Calculations on Co8RhIr (P2/m) (superlattice period 1 + 1) with DFT-LDA yield a density of states within about 0.4 eV of the Fermi level of 1.528 states/eV per atom, a spin polarisation near the Fermi level of -16.62 % and a largest spin moment on one atom of 1.509 μB. With mBEEF, we obtain for AlMo2Nb (P4/mmm) a density of states within about 0.4 eV of the Fermi level of 0.891 states/eV per atom. Calculations on InNb2Ta (P2/c) (superlattice period 2 + 2) with HSE06 hybrid DFT yield a density of states within about 0.4 eV of the Fermi level of 0.573 states/eV per atom. Calculations on Ru2MoW (P4/mmm) with DFT-LDA yield a density of states within about 0.4 eV of the Fermi level of 0.984 states/eV per atom. Calculations on B11 AuTi with DFT-LDA yield a density of states within about 0.4 eV of the Fermi level of 0.617 states/eV per atom. Calculations on CuAl2-type Cr2B with HSE12 yield a density of states within about 0.4 eV of the Fermi level of 0.351 states/eV per atom. Calculations on Mg4Y6AlZn (P2/m) (1 + 1 superlattice) with DFT-LDA yield a density of states within about 0.4 eV of the Fermi level of 0.956 states/eV per atom. With mTASK, we obtain for NaPoSeS (P2/c) (superlattice period 2 + 2) (remark: doubtful) a density of states within about 0.4 eV of the Fermi level of 0.201 states/eV per atom. With SCAN, we obtain for SnCdSe (Cmme) a density of states within about 0.4 eV of the Fermi level of 0.208 states/eV per atom. With SCAN, we obtain for Ta3Te (Pm-3n) a density of states within about 0.4 eV of the Fermi level of 0.477 states/eV per atom. With DFT-LDA, we obtain for WVC2 (Imm2) a density of states within about 0.4 eV of the Fermi level of 0.666 states/eV per atom. With DFT (PBEsol), we obtain for InAlV4C2 (P-6m2) (superlattice period 1 + 1) a density of states within about 0.4 eV of the Fermi level of 0.604 states/eV per atom. With r2SCAN meta-GGA, we obtain for CaMnSbH (P4/nmm) (remark: not the ground state) a density of states within about 0.4 eV of the Fermi level of 0.454 states/eV per atom, a spin polarisation near the Fermi level of -14.41 % and a largest spin moment on one atom of 3.447 μB. Calculations on W3Mo3Ta2 (Pmmm) (superlattice period 1 + 1) with DFT (PBEsol) yield a density of states within about 0.4 eV of the Fermi level of 0.447 states/eV per atom. With r2SCAN+D3(BJ)-ATM, we obtain for SnInAu2 (P-6m2) (superlattice period 1 + 1) a density of states within about 0.4 eV of the Fermi level of 0.306 states/eV per atom. Calculations on YLaN2 (P4/nmm) (superlattice period 2 + 2) with DFT (PBEsol) yield a density of states within about 0.4 eV of the Fermi level of 0.101 states/eV per atom. With HISS, we obtain for TaNbN2 (Pmma) (3 + 3 superlattice) a density of states within about 0.4 eV of the Fermi level of 0.117 states/eV per atom. With OFR2, we obtain for PdPtSi (P63mc) a density of states within about 0.4 eV of the Fermi level of 0.301 states/eV per atom. With MS-PBEl, we obtain for TaNbAl6 (P4/nmm) (2 + 2 superlattice) a density of states within about 0.4 eV of the Fermi level of 0.162 states/eV per atom. With r2SCAN meta-GGA, we obtain for RuSiTe4 (P21/c) (superlattice period 1 + 1) a density of states within about 0.4 eV of the Fermi level of 0.378 states/eV per atom. Calculations on SnNiLaGe (Cmcm) with DFT-LDA yield a density of states within about 0.4 eV of the Fermi level of 0.449 states/eV per atom. Calculations on NiPdSi (P4/nmm) with AM05 yield a density of states within about 0.4 eV of the Fermi level of 0.177 states/eV per atom. Calculations on PdSn4 (Ccce) with DFT (PBEsol) yield a density of states within about 0.4 eV of the Fermi level of 0.385 states/eV per atom. Calculations on Pd (Im-3m) with DFT-LDA yield a density of states within about 0.4 eV of the Fermi level of 1.183 states/eV per atom. Calculations on Cu4Ge2Se3S3 (Pmm2) (2 + 2 superlattice) with DFT (PBEsol) yield a density of states within about 0.4 eV of the Fermi level of 0.172 states/eV per atom. With DFT-LDA, we obtain for In4AuSb (R-3m) a density of states within about 0.4 eV of the Fermi level of 0.429 states/eV per atom. With MS2, we obtain for 2H-Au a density of states within about 0.4 eV of the Fermi level of 0.298 states/eV per atom. Calculations on InTlHf2Sc4 (P4/mmm) (superlattice period 1 + 1) with v2-sregTM yield a density of states within about 0.4 eV of the Fermi level of 0.990 states/eV per atom. Calculations on Pd3Ni3V2 (Pmmn) (superlattice period 2 + 2) with r2SCAN meta-GGA yield a density of states within about 0.4 eV of the Fermi level of 0.806 states/eV per atom. With DFT (PBEsol), we obtain for Pd3Mg (Pmmn) a density of states within about 0.4 eV of the Fermi level of 0.803 states/eV per atom. With DFT (PBEsol), we obtain for CdHgS2 (P4/mmm) (3 + 3 superlattice) a density of states within about 0.4 eV of the Fermi level of 0.335 states/eV per atom. With r2SCAN meta-GGA, we obtain for ZnFe4Ta (F-43m) a density of states within about 0.4 eV of the Fermi level of 0.637 states/eV per atom, a spin polarisation near the Fermi level of -9.50 % and a largest spin moment on one atom of 2.221 μB.